Computed values

[GGA-PBEsol] ZnMnO2 [P-6m2], (11-20) surface, slab thickness = 7.1 Å (remark: not the ground state): net moment = 1.22 μB/atom
[DFT-LDA] orthorhombic GeSe, 2D sheet, 1-layer-thick film (remark: doubtful: it includes the strain energy of another functional's geometry): energy of formation = -0.12 eV/atom
[PW91] NbTi2Zr2N5 [C2/m] (remark: doubtful: it includes the strain energy of another functional's geometry): energy of formation = -1.83 eV/atom
[DFT-LDA] TiCuAl2 [Pmn21], (100) surface, 4.1 Å film: surface energy = 1.81 J/m2
[GGA-PBE] NiPtSi2 [Pmc21], (110) surface, slab thickness = 9.0 Å: work function = 4.79 eV
[PET-OMAD-S+D3(BJ) (machine-learned potential)] WMoO4 [P-6m2] (remark: doubtful: the cell and its end members may not have kept one structure): energy of mixing from WO2 and MoO2 in the P63/mmc structure = 0.227 meV/atom
[PW91] Pb3Se2Te [Immm]: computed smallest direct gap = 0.499 eV
[WC] TiHfO4 [C2/m], (100) surface, slab thickness = 18.1 Å: electron affinity = 3.66 eV
[HSE06@PBE] GeSiO4 [Cmmm], (010) surface, slab thickness = 9.2 Å: computed smallest direct gap = 3.925 eV
[r²SCAN] Pd2La3 [R-3]: density = 7.427 g/cm³, mean distance to the nearest neighbour = 3.008 Å, lattice constant a = 9.178 Å, lattice constant c = 17.36 Å, mean distance from Pd to its 9 nearest neighbours = 3.152 Å
[PET-OMat-S+D3(BJ) (machine-learned potential)] GeP [C2/m], 2D sheet, 3-layer: cleavage energy = 0.45 J/m2
[GGA-PBEsol] SnGe3 [P3m1], (11-20) surface, 6.2-Å-thick slab passivated with hydrogen: distance between the film's outermost nuclei other than H = 4.268 Å, shortest distance between two atoms other than H = 2.449 Å
[GGA-PBE] RhLaSi3 [I4mm]: density of states within about 0.2 eV of the Fermi level = 0.355 states/eV per atom
[GGA-PBE] Al6As4SbP [Cm]: lattice constant a = 7.071 Å, lattice constant b = 12.26 Å, lattice constant c = 7.070 Å, density = 3.529 g/cm³, mean distance to the nearest neighbour = 2.462 Å, β of the conventional cell = 109.4 °
[GGA-PBEsol] Al3P2As [P3m1], (11-20) surface, slab thickness = 9.8 Å: surface energy = 0.92 J/m2
[DFT-LDA] CoNiB2 [P21/m], (100) surface, 11.1 Å film: density of states within about 0.2 eV of the Fermi level = 0.591 states/eV per atom